Simulation summary

Task: estimate the HSE06 result for vanadium (V, which isn't a vacancy) on La's site in hexagonal La2O3 [P-3m1] (remark: less sure for a partly filled d or f shell; r2SCAN misplaces the host's 4f levels; a charge may not be stable; the host's gap may be too narrow; this method missed its lab check).
Answer: E_CBM - E(3-/2-) 0.20 eV

Task: estimate the HSE06 result for substitutional Cl on the O site in amorphous In-Zn-O (In:Zn = 1:3) (site average) (remark: a learned potential made the glass; not checked against measurements; some sites trap no further electrons; some of its traps are shallow in r2SCAN, and may ionise in a larger cell).
Answer: E_CBM - E(-/+) -1.33 eV

Q: What does DD-PBE0 give for an interstitial O₂ molecule in a-InZnO with In:Zn = 1:5 (at a site beside a void where it rests at charge 0 as a triplet O2 molecule, with O bonded to Zn at 2.33 Å, Zn at 2.38 Å, Zn at 2.41 Å, and O bonded to Zn at 2.23 Å, Zn at 2.45 Å) (remark: a learned potential made the glass; not checked against measurements, and a related check on crystals missed; one site in one model)?
A: The E_CBM - E(2-/-) is 0.52 eV.

Q: What does HSE06 give for a-InGaZnO₄ with interstitial O (at a site where it rests at charge 0 as a peroxide ion, with O bonded to Ga at 1.86 Å, and O bonded to Zn at 2.01 Å, In at 2.15 Å) (remark: a learned potential made the glass; not checked against measurements, and a related check on crystals missed; the RPA puts such levels lower in energy; one site in one model; includes a lasting rearrangement of the glass)?
A: The E_CBM - E(2-/0) is 1.12 eV.

Q: What does HSE06 (relaxed in HSE06) give for O vacancy in amorphous In–Zn–O with a cation ratio In:Zn of 1:2 (realization no. 5 of the 156-atom cell) (remark: a learned potential made the glass; not checked against measurements; the RPA puts such levels lower in energy)?
A: The Ec − E(+2/0), lowest-energy site for each charge state is -0.36 eV.

Task: estimate the HISS result for interstitial H in amorphous In-La oxide (In:La = 5:1) (mean over sites) (remark: a learned potential made the glass; not checked against measurements).
Answer: Ec − E(+1/-1) (q = -1: hydride only) -0.71 eV

Q: What does HSE06 give for O interstitial in amorphous In-Zn-O (In:Zn = 2:1) (at a site where it rests at charge 0 as a peroxide ion, with O bonded to In at 2.16 Å, In at 2.36 Å, In at 2.43 Å, In at 2.57 Å, and O bonded to In at 2.20 Å, In at 2.31 Å) (remark: a learned potential made the glass; not checked against measurements, and a related check on crystals missed; a single hole may be bound too weakly; one site in one model; includes a lasting rearrangement of the glass; a lower form of another sort isn't counted)?
A: The E_CBM - E(-/0) is 0.13 eV and the E(-/0) - E_VBM is 1.76 eV.

Task: estimate the HSE06 result for H interstitial in amorphous In-Si-O (In:Si = 5:1) (realization no. 1 of the 155-atom cell) (remark: a learned potential made the glass; not checked against measurements; the RPA puts such levels lower in energy).
Answer: E_CBM − ε(+1/-1) for the lowest-energy site at each q (hydride only at q = -1) -0.90 eV and Ec − E(+1/-1), lowest-energy site for each charge state -0.67 eV

Task: estimate the HSE06 result for F on O's site in amorphous Ga-Zn oxide (Ga:Zn = 2:1) (mean over 3 sites with 2 Ga + 2 Zn around the replaced O) (remark: a learned potential made the glass; not checked against measurements).
Answer: E_CBM - E(-/+) -0.45 eV

Q: What does HISS give for an H-occupied O vacancy in amorphous In-Ge oxide with In:Ge = 5:1 (site average) (remark: a learned potential made the glass; not checked against measurements; some of its traps are shallow in r2SCAN, and may ionise in a larger cell)?
A: The E_CBM - E(-/+) is -0.55 eV and the trap depth below EC of the (+1/-1) level, after any downhill migration hop in each charge state is -0.70 eV.

Q: What does HSE06 give for H interstitial in amorphous Sn-Zn-O (Sn:Zn = 1:2) (mean value over samples) (remark: a learned potential made the glass; not checked against measurements; the RPA puts such levels lower in energy; some of its traps are shallow in r2SCAN, and may ionise in a larger cell)?
A: The Ec − E(+1/-1), lowest-energy site for each charge state is -0.39 eV.

Task: estimate the HSE06 result for O interstitial in 5:1:6 (In:Ga:Zn) amorphous In-Ga-Zn oxide (at a site where it rests at charge 0 as a peroxide ion, with O bonded to In at 2.17 Å, Zn at 2.21 Å, In at 2.55 Å, and O bonded to In at 2.13 Å, In at 2.38 Å, In at 2.41 Å) (remark: a learned potential made the glass; not checked against measurements, and a related check on crystals missed; a single hole may be bound too weakly; one site in one model; a lower form of another sort isn't counted).
Answer: E_CBM - E(2-/-) 1.41 eV and E(2-/-) - E_VBM 0.67 eV